With r²SCAN with HSE06 band edges, we obtain for ScPt on top of CdS(000-1) (remark: this method failed its lab check) an electron barrier of 0.56 eV and a hole barrier of 1.61 eV. With r²SCAN+rVV10 with HSE06 band edges, we obtain for P63/mmc Ti3Al(10-10) on F-43m GaN(100) (remark: this method failed a lab check: a barrier's change between two metals on one substrate) an electron barrier of 0.61 eV and a hole barrier of 2.40 eV. Calculations on Fe(110)/ZrO2(001) (tetragonal zirconia structure) with r²SCAN+rVV10 with HSE06 band edges yield an electron barrier of 1.24 eV. Calculations on Pt(111)/CaO(001) (rock salt structure) with r²SCAN+rVV10 with HSE06 band edges yield an electron barrier of 3.35 eV. With r²SCAN with HSE06 band edges, we obtain for IrO2 on InAs(110) (remark: this method failed a lab check: a barrier's change between two contacts on one III–V crystal; this method failed a lab check: a barrier's change between two nitrides or other such compounds on Si or Ge) an electron barrier of -0.43 eV and a hole barrier of 0.68 eV. With r²SCAN+rVV10 with HSE06 band edges, we obtain for the ZrSiSe/InSe monolayer junction (remark: this method failed a lab check: a barrier's change between two contacts, against spectra) an electron barrier of 0.812 eV and a hole barrier of 1.60 eV. Calculations on Ni(001) on ZrO2(100) (polar orthorhombic hafnia structure) with r²SCAN+rVV10 with HSE06 band edges yield an electron barrier of 1.54 eV. Experiment gives Ni on ZrO2 a Schottky barrier for electrons of 3.2 eV (ALD film on (100) Si, internal photoemission). Calculations on Mn2Au(001) on a MgTa2O6(100) substrate with r²SCAN+rVV10 with HSE06 band edges (remark: this method failed a lab check: a barrier's change between two metals on one substrate) yield an electron barrier of 0.65 eV and a hole barrier of 3.79 eV. Calculations on the a-Ti0.8Sc0.2O1.9/GaN interface with r²SCAN with hybrid band edges (remark: a learned potential made the glass; this method failed a lab check: barrier for electrons) yield an electron barrier of 0.678 eV. With r²SCAN+rVV10 with HSE06 band edges, we obtain for HfTe2(0001) on a Sr3SiO5(100) substrate (remark: this method failed a lab check: a barrier's change between two metals on one substrate) an electron barrier of 4.74 eV and a hole barrier of 0.87 eV. With r²SCAN+rVV10 with HSE06 band edges, we obtain for Co2FeAl(110) on a Cu2S(100) substrate (remark: this method failed a lab check: a barrier's change between two metals on one substrate) an electron barrier of 0.70 eV and a hole barrier of 0.61 eV. With r²SCAN+rVV10 with HSE06 band edges, we obtain for the Pd(100)/SnSe2 monolayer junction (remark: the sheet didn't stay whole; this method failed a lab check: a barrier's change between two contacts, against spectra) an electron barrier of 0.132 eV and a hole barrier of 1.303 eV. Calculations on Sm on top of AlGaN2(10-10) with r²SCAN with HSE06 band edges (remark: this method failed its lab check; 4f levels left out) yield an electron barrier of 1.55 eV and a hole barrier of 2.64 eV. Calculations on LaGa2 on top of Si(110) with r²SCAN with HSE06 band edges (remark: this method failed its lab check) yield an electron barrier of 0.44 eV and a hole barrier of 0.68 eV. With r²SCAN with HSE06 band edges, we obtain for TiN on top of CdZnTe2(001) (remark: this method failed a lab check: a barrier's change between two contacts on one III–V crystal; this method failed a lab check: a barrier's change between two nitrides or other such compounds on Si or Ge) an electron barrier of 0.58 eV and a hole barrier of 0.89 eV. With r²SCAN+rVV10 with HSE06 band edges, we obtain for FeCo(110) on an IrF3(10-14) substrate (remark: this method failed a lab check: a barrier's change between two metals on one substrate) an electron barrier of 2.43 eV and a hole barrier of 0.80 eV. With r²SCAN+rVV10 with HSE06 band edges, we obtain for PdCoO2(0001) on a BaMg2Bi2(0001) substrate (remark: this method failed a lab check: a barrier's change between two metals on one substrate) an electron barrier of 0.24 eV. With r²SCAN+rVV10 with HSE06 band edges, we obtain for Nb2AlC(0001) on a hexagonal MoTe2(0001) substrate (remark: this method failed a lab check: a barrier's change between two metals on one substrate) an electron barrier of 0.41 eV and a hole barrier of 0.80 eV. Calculations on YTe on Si(111) with r²SCAN with HSE06 band edges (remark: this method failed its lab check) yield an electron barrier of 0.63 eV and a hole barrier of 0.49 eV. Calculations on Sb(0001)/YPO4(100) (zircon structure) with r²SCAN+rVV10 with HSE06 band edges yield an electron barrier of 3.57 eV. With r²SCAN with HSE06 band edges, we obtain for Ti5Si3 on top of ZnSe(001) (remark: this method failed a lab check: a barrier's change between two contacts on one III–V crystal; this method failed a lab check: a barrier's change between two nitrides or other such compounds on Si or Ge) an electron barrier of 1.05 eV and a hole barrier of 1.24 eV. Calculations on P-3m1 ZrTe2(0001) on I41/amd YPO4(100) with r²SCAN+rVV10 with HSE06 band edges (remark: this method failed a lab check: a barrier's change between two metals on one substrate) yield an electron barrier of 4.09 eV and a hole barrier of 3.78 eV. With r²SCAN+rVV10 with HSE06 band edges, we obtain for Nb(110) on a LaTaO4(100) substrate (remark: this method failed a lab check: a barrier's change between two metals on one substrate) an electron barrier of 0.28 eV and a hole barrier of 4.72 eV. With r²SCAN+rVV10 with HSE06 band edges, we obtain for NbB(010) on a tetragonal HfO2(001) substrate (remark: this method failed a lab check: a barrier's change between two metals on one substrate) an electron barrier of 1.78 eV and a hole barrier of 4.52 eV.